DFT results

Within DFT-r2SCAN, the Cu1 Hf1 In1 Ni1(100) surface (#216) (terminated by a half-occupied layer of NiCu, with HfIn beneath) is found to have a specific surface energy of 2.08 J m⁻².
Within DFT-r2SCAN, the Cu1 F6 Sn1(032) surface (#2) (terminated by 3 F, with CuSn beneath) is found to have a specific surface energy of 0.71 J m⁻².
the Al1 F5 Mn1(001) surface (#63) (terminated by a half-occupied layer of AlF, with 2 F beneath) was studied in r2SCAN+U, where its specific surface energy equals 0.83 J m⁻².
Within r2SCAN+rVV10, the Al2 Bi6 Ca5(100) surface (#55) (Bi-terminated, with Ca (out of CaBi2), Al, Ca, Bi, Ca, Bi, 2 Bi (out of CaBi2) and Ca beneath) is found to have a specific surface energy of 0.67 J m⁻².